* La8FeGa2 (space group P-1): HSEsol density of states within about 0.4 eV of the Fermi level 0.695 states/eV per atom
* ZrTiGeSi3 (space group C2): r²SCAN theoretical band gap 0.00 eV
* MnP-type NiSi (space group Pnma), neutral vacant Si site (Va_{Si}), 32-atom cell, Si-rich: optPBE-vdW (remark: doubtful: it includes the strain energy of another functional's geometry) formation energy 1.31 eV
* VFe2S4 (space group Pm): r²SCAN density of states within about 0.4 eV of the Fermi level 0.591 states/eV per atom
* TaVO5(100) surface (space group P4/n), 13.6 Å film: PBEsol electron affinity 5.62 eV
* Nb2MoSe2Te4 (space group P3m1): rVV10 density of states within about 0.4 eV of the Fermi level 0.659 states/eV per atom
* KPbBi (space group P63mc), (10-10) surface, 16.1 Å film: r²SCAN mean distance to the nearest neighbour 3.230 Å, distance between the film's outermost nuclei 15.43 Å, shortest distance between two atoms 2.993 Å
* Sc4NiPt3Pd4Zn2Cd2 (space group Fmm2): MACE-MPA-0 (machine-learned potential) volume 16.6 Å³/atom